* fluorite CdF₂ (Fm-3m): the RPA on a second structure type (on r2SCAN's orbitals) RPA total energy of the rutile-type polymorph relative to this structure 38 meV atom⁻¹, magnitude of the RPA total-energy difference relative to the rutile phase 38 meV atom⁻¹
* cubic Rb₂Se: the RPA on a second structure type (on r2SCAN's orbitals) RPA total energy of the rutile-type polymorph relative to this structure 126 meV atom⁻¹, magnitude of the RPA total-energy difference relative to the rutile phase 126 meV atom⁻¹
* antifluorite Rh₂As: the RPA on a second structure type (on r2SCAN's orbitals) RPA total energy of the rutile-type polymorph relative to this structure 571 meV atom⁻¹, magnitude of the RPA total-energy difference relative to the rutile phase 571 meV atom⁻¹
* fluorite-type RaF₂: the RPA on a second structure type (on r2SCAN's orbitals) RPA total energy of the rutile-type polymorph relative to this structure 154 meV atom⁻¹, magnitude of the RPA total-energy difference relative to the rutile phase 154 meV atom⁻¹